1. 4H-silicon carbide, silicon-site phosphorus neighboring carbon-site sulfur, ground-state structure at each charge state q: HSE06 (remark: the pair may not be bound; not checked against measurements) ΔE_f (q = +2, E_F = E_VBM) at a hydrostatic volume change ΔV/V_0 = -1.5% 192 meV, ΔE_f (q = +2, E_F = E_VBM) at a hydrostatic volume change ΔV/V_0 = +1.5% -189 meV, change in defect formation energy at -2% biaxial strain in the (001) plane for charge state +2, with the Fermi level at the VBM 662 meV, change in defect formation energy at +2% biaxial strain in the (001) plane for charge state +2, with the Fermi level at the VBM -328 meV, change in defect formation energy at -1% strain under uniaxial stress along [100] for charge state +2, most favorable orientation, Fermi level at the VBM 203 meV, change in defect formation energy at +1% strain under uniaxial stress along [100] for charge state +2, most favorable orientation, Fermi level at the VBM -48 meV
2. CuAu-I ordered In0.5Ga0.5As, gallium-site zinc neighboring interstitial hydrogen, ordered alloy, ground-state structure in each charge state: HSE06 (remark: not checked against measurements) formation energy relative to the unstrained crystal at -1.5% hydrostatic volume strain, defect charge 0 71 meV, formation energy relative to the unstrained crystal at +1.5% hydrostatic volume strain, defect charge 0 -70 meV, E_form(ε_biax = -2%) − E_form(ε_biax = 0), (001) plane, q = 0 131 meV, E_form(ε_biax = +2%) − E_form(ε_biax = 0), (001) plane, q = 0 -144 meV, E_form(ε = -1%) − E_form(ε = 0), uniaxial σ ∥ [100] in tetragonal indexing, q = 0, lowest-energy orientation 17 meV, E_form(ε = +1%) − E_form(ε = 0), uniaxial σ ∥ [100] in tetragonal indexing, q = 0, lowest-energy orientation -53 meV
3. ZB gallium arsenide, interstitial rhodium, ground-state structure at each charge state q: HSE06 ΔE_f (q = -1, E_F = E_VBM) at a hydrostatic volume change ΔV/V_0 = -1.5% 72 meV, ΔE_f (q = -1, E_F = E_VBM) at a hydrostatic volume change ΔV/V_0 = +1.5% -73 meV, strain-induced change in formation energy of the defect in charge state -1 with the Fermi level at the valence band maximum, most favourable orientation, (001) biaxial strain of -2% 11 meV, strain-induced change in formation energy of the defect in charge state -1 with the Fermi level at the valence band maximum, most favourable orientation, (001) biaxial strain of +2% -264 meV, change in defect formation energy at -1% strain under uniaxial stress along [110] for charge state -1, most favorable orientation, Fermi level at the VBM -36 meV, change in defect formation energy at +1% strain under uniaxial stress along [110] for charge state -1, most favorable orientation, Fermi level at the VBM -69 meV
4. ordered Hf0.5Zr0.5O2 (space group Pc), hafnium-site lanthanum neighboring zirconium-site yttrium, ordered alloy, ground-state structure in each charge state: HSE06 (remark: not checked against measurements) formation energy relative to the unstrained crystal at -1.5% hydrostatic volume strain, defect charge 0 426 meV, formation energy relative to the unstrained crystal at +1.5% hydrostatic volume strain, defect charge 0 -415 meV, E_form(ε_biax = -2%) − E_form(ε_biax = 0), (001) plane, q = 0 613 meV, E_form(ε_biax = +2%) − E_form(ε_biax = 0), (001) plane, q = 0 -581 meV, ΔE_f (q = 0) at -1% strain under uniaxial stress along [100] 98 meV, ΔE_f (q = 0) at +1% strain under uniaxial stress along [100] -93 meV
5. monoclinic ZrO2 (space group P21/c), F on O's site next to Ga on Zr's site, in its lowest form at each charge: HSE06 (remark: not checked against measurements) ΔE_f (q = -2, E_F = E_VBM) at a hydrostatic volume change ΔV/V_0 = -1.5% 249 meV, ΔE_f (q = -2, E_F = E_VBM) at a hydrostatic volume change ΔV/V_0 = +1.5% -227 meV, change in defect formation energy at +2% biaxial strain in the (001) plane for charge state -2, with the Fermi level at the VBM -470 meV, formation energy relative to the unstrained crystal at -1% strain under [100] uniaxial stress, charge -2, Fermi energy at the valence band edge 142 meV, formation energy relative to the unstrained crystal at +1% strain under [100] uniaxial stress, charge -2, Fermi energy at the valence band edge -149 meV
6. diamond-cubic germanium, gallium at a substitutional site neighboring phosphorus at a substitutional site, ground-state structure at each charge state q: HSE06 formation energy relative to the unstrained crystal at -1.5% hydrostatic volume strain, defect charge 0 -30 meV, formation energy relative to the unstrained crystal at +1.5% hydrostatic volume strain, defect charge 0 28 meV, change in defect formation energy at -2% biaxial strain in the (001) plane, most favorable orientation, charge state 0 -57 meV, change in defect formation energy at +2% biaxial strain in the (001) plane, most favorable orientation, charge state 0 45 meV, ΔE_form (-1% strain, uniaxial stress ∥ [110], q = 0, most stable orientation) -13 meV, ΔE_form (+1% strain, uniaxial stress ∥ [110], q = 0, most stable orientation) 12 meV
7. α-alumina, aluminum-site hafnium neighboring aluminum-site silicon, ground-state structure at each charge state q: HSE06 (remark: not checked against measurements) formation energy relative to the unstrained crystal at -1.5% hydrostatic volume strain, defect charge 0 406 meV, formation energy relative to the unstrained crystal at +1.5% hydrostatic volume strain, defect charge 0 -396 meV, E_form(ε_biax = -2%) − E_form(ε_biax = 0), (001) plane, q = 0 957 meV, E_form(ε_biax = +2%) − E_form(ε_biax = 0), (001) plane, q = 0 -919 meV, ΔE_form (-1% strain, uniaxial stress ∥ [100], q = 0, most stable orientation) 164 meV, ΔE_form (+1% strain, uniaxial stress ∥ [100], q = 0, most stable orientation) -164 meV
8. bixbyite indium oxide, indium-site magnesium neighboring indium-site zinc, ground-state structure at each charge state q: HSE06 (remark: not checked against measurements) formation energy relative to the unstrained crystal at -1.5% hydrostatic volume strain, defect charge 0 -120 meV, formation energy relative to the unstrained crystal at +1.5% hydrostatic volume strain, defect charge 0 105 meV, change in defect formation energy at -2% biaxial strain in the (001) plane, most favorable orientation, charge state 0 -343 meV, change in defect formation energy at +2% biaxial strain in the (001) plane, most favorable orientation, charge state 0 40 meV, ΔE_form (-1% strain, uniaxial stress ∥ [110], q = 0, most stable orientation) -86 meV, ΔE_form (+1% strain, uniaxial stress ∥ [110], q = 0, most stable orientation) 3 meV